DFT results

## IrO2 (space group P42/mnm), +2% uniaxial strain along [100]
WC results
density of states N(E) averaged over approximately EF ± 0.2 eV: 0.488 states/eV per atom